CuIn2Al3O8 (space group Cm), +0.8% biaxial strain in the (001) plane by PBE => a 17.23 angstrom, lattice parameter b 3.295 angstrom, lattice parameter c 5.697 angstrom, ρ_calc 5.181 g/cm^3, mean nearest-neighbor separation 1.907 angstrom, shortest Al nearest-neighbour distance 1.794 angstrom
MgSiNSb (space group P3m1) by RPBE => ΔEf -0.3 eV per atom
TaSn₂Se₃Te₃ (space group P3m1) by optB88-vdW => atomic volume 28 Å^3/atom
AlB₂P₃ (space group Cmcm) by LDA => atomic volume 17 Å^3/atom